{"formula": "Ga₄PtIr₃", "sg": "P4/mmm, #123", "xc": "r2SCAN+SOC", "E_form [eV/atom]": -0.42}
{"formula": "TiMoTaSe6", "sg": "P3m1", "xc": "rVV10", "E_form [eV/atom]": -0.71}
{"formula": "Cs2NaLuF6", "sg": "Fm-3m", "xc": "AM05", "remark": "doubtful: it includes the strain energy of another functional's geometry", "E_form [eV/atom]": -3.26}
{"formula": "NbHf₂Sb", "sg": "P4/mmm, #123", "xc": "r2SCAN meta-GGA", "E_form [eV/atom]": -0.38}
{"formula": "MgCd₅S₄Te₂", "sg": "P3m1, #156", "xc": "DFT (PBEsol)", "E_form [eV/atom]": -0.64}
{"formula": "WNbTe₄", "sg": "P2/m, #10", "xc": "DFT-LDA", "remark": "doubtful: it includes the strain energy of another functional's geometry", "E_form [eV/atom]": -0.13}
{"formula": "HgCd₂Mg₂Te₅", "sg": "Imm2, #44", "xc": "DFT-LDA", "remark": "doubtful: it includes the strain energy of another functional's geometry", "E_form [eV/atom]": -0.49}
{"formula": "BaPbHf2O6", "sg": "Imm2", "xc": "MACE-MPA-0+D3(BJ) (machine-learned potential)", "E_form [eV/atom]": -3.21}
{"formula": "Hg₃S₂Se", "sg": "Imm2, #44", "xc": "DFT-LDA", "E_form [eV/atom]": -0.25}
{"formula": "AlYF₆", "sg": "Fm3̄m, #225", "xc": "RPA@r2SCAN", "E_form [eV/atom]": -4.09}
{"formula": "AlFe₄Ge₃", "sg": "Im3̄m, #229", "xc": "HSE06 hybrid DFT", "E_form [eV/atom]": 0.43}
{"formula": "GaPd₄", "sg": "Cmmm, #65", "xc": "HSE06 hybrid DFT", "E_form [eV/atom]": -0.45}